Computed values

## Th₂Ta₆O₁₉ [P6₃/mcm, No. 193]
hybrid DFT (HSE06) results
computed smallest direct gap: 4.98 eV
computed band-gap energy (incl. SOC): 4.75 eV
computed minimum direct band gap with spin-orbit coupling: 4.88 eV

## C₁₄H₁₄O₂S [Pc, No. 7]
hybrid DFT (HSE06) results
computed smallest direct gap: 4.82 eV
computed band-gap energy (incl. SOC): 4.78 eV

## Pu3Br3Cl5 [P-62m]
hybrid DFT (HSE06) results
computed smallest direct gap: 0.19 eV

## MgNH [P6/m, No. 175]
hybrid DFT (HSE06) results
computed smallest direct gap: 3.54 eV
computed band-gap energy (incl. SOC): 3.51 eV

## NaNiIO₆ [P312, No. 149]
GW (G0W0@r2SCAN) results
computed smallest direct gap: 3.11 eV
Z_VBM: 0.68
CBM quasiparticle weight Z: 0.69
computed band-gap energy (incl. SOC): 2.99 eV
computed minimum direct band gap with spin-orbit coupling: 3.08 eV

## CsHoZnSe₃ [Cmcm, No. 63]
hybrid DFT (HSE06) results
remark: 4f levels left out
computed smallest direct gap: 3.11 eV

## Cs₂KRhI₆ [Fm3̄m, No. 225]
r2SCAN+rVV10 results
computed smallest direct gap: 1.31 eV
computed band-gap energy (incl. SOC): 1.13 eV

## Na₂Co(HPO₃)₂ [P2₁2₁2₁, No. 19]
hybrid DFT (HSE06) results
computed smallest direct gap: 4.94 eV

## Rb₃PuNb₂O₈ [P3̄m1, No. 164]
hybrid DFT (HSE06) results
computed smallest direct gap: 3.17 eV

## Ba₂LaNbO₆ [P2₁/c, No. 14]
hybrid DFT (HSE06) results
computed smallest direct gap: 4.67 eV
computed band-gap energy (incl. SOC): 4.58 eV

## CdRhF5 [C2/c]
DFT (r2SCAN) results
computed smallest direct gap: 1.31 eV

## CuIn₄AlSe₈ [P4̄2m, No. 111]
hybrid DFT (HSE06) results
computed smallest direct gap: 1.31 eV
computed band-gap energy (incl. SOC): 1.29 eV

## K₅MnCl₈ [Cmmm, No. 65]
hybrid DFT (HSE06) results
computed smallest direct gap: 2.02 eV

## GdCl₃ [Cmcm, No. 63]
hybrid DFT (HSE06) results
computed smallest direct gap: 4.73 eV

## La₅O₂NS₄ [C2/m, No. 12]
GW (G0W0@r2SCAN) results
computed smallest direct gap: 3.01 eV
Z_VBM: 0.74
CBM quasiparticle weight Z: 0.80
computed band-gap energy (incl. SOC): 2.40 eV
computed minimum direct band gap with spin-orbit coupling: 3.00 eV

## GeV₃O₉ [Cc, No. 9]
hybrid DFT (HSE06) results
computed smallest direct gap: 1.98 eV